| Compound | Space group | System | Functional | Remark | Highest optical phonon frequency at Γ [cm^-1] |
|---|---|---|---|---|---|
| Na2YBiTe3Se | No. 6 | +1% biaxial strain parallel to (010) | r2SCAN | without LO-TO splitting | 181 |